formula  symmetry  system  method  remark  log10 of the equilibrium concentration of dissolved F in atoms per host atom at 100 °C  log10 of the equilibrium concentration of dissolved F in atoms per host atom at 400 °C  log10 of the equilibrium concentration of dissolved F in atoms per host atom at 800 °C
Ti2AlN  P63/mmc  interstitial F, under 1 bar of F2, if no compound forms  PBEsol on rescaled r2SCAN geometries  not checked against measurements; beyond the dilute limit, so only a formal value  27.8  13.4  6.8
hafnium (Hf)  #194  bound vacancy–fluorine pair, exposed to HF and H$_2$ at 1 bar each, equilibrium vacancy population, compound formation suppressed  RPBE on rescaled r2SCAN geometries  not checked against measurements  -17.4  -11.2  -8.3
vanadium (V)  #229  F interstitial (F$_{i}$), 1 bar F$_2$ atmosphere, in the absence of compound formation  r2SCAN  not checked against measurements; run without spin, though r2SCAN would give the crystal moments; beyond the dilute limit, so only a formal value  29.6  14.7  7.8
Ta$_4$N$_5$  #87  F interstitial (F$_{i}$), 1 bar F$_2$ atmosphere, in the absence of compound formation  PBEsol on rescaled r2SCAN geometries  not checked against measurements  -12.8  -9.1  -7.3